First-principles data

NiCu5Al6 (Cmmm), neutral missing aluminum atom (next to 6 Al, 6 Cu and 2 Ni), 36-atom cell / r²SCAN (remark: doubtful: a label or description may not fit the structure that was computed) / mean radial displacement of the defect's first coordination shell (positive outward) -0.041 angstrom
ordered Ga0.25Al0.75P0.75As0.25, (11-20) surface slab, about 10 Å thick (on the ordered crystal's own axes) / HISS+SOC / calculated E_g 2.58 eV
TiMo6Al (C2/m), neutral carbon interstitial, 24-atom cell, from the pure elements / GGA-PBEsol / formation energy 0.45 eV
CaLaPt4 (F-43m) / r²SCAN / N(E) within ~0.4 eV of E_F 0.564 states/eV per atom
Co3Ni (Pmmn) / r²SCAN+rVV10 / magnetic moment per atom 1.50 μ_B/atom
Hf2Ti2Al3 (Cmmm) / HSE / calculated E_g 0.00 eV
FePt2Ni2 (R3m), (11-20) surface plane, 8.0 Å film / EAM (force field) / specific surface energy 2.50 J/m^2
Cu2HgSiS4 (Pmn2_1), molybdenum incorporated on the silicon sublattice, 1 in 4 / GGA-PBEsol / ΔE_sub 1.64 eV
ordered TiTa0.25Nb0.75C2 (C2/m) / optB88-vdW / N(E) within ~0.4 eV of E_F 0.316 states/eV per atom
MgVO3 (Cmcm), manganese incorporated on the magnesium sublattice, 1 in 6 / HISS / calculated largest energy gap near the Fermi level 5.010 eV / calculated energy separation between the highest filled and lowest empty states 5.010 eV / net spin magnetization integrated over the cell 11 μB / largest atomic spin magnetic moment 4.248 μB
beta-Pu2O3 / PBEsol+U (remark: doubtful) / N(E) within ~0.4 eV of E_F 0.741 states/eV per atom / spin polarization near E_F 100 %
LuInSc2Tl4Se8 (C2/m) / PET-OMat-S (machine-learned potential) / cell volume per atom 27.6 A^3/atom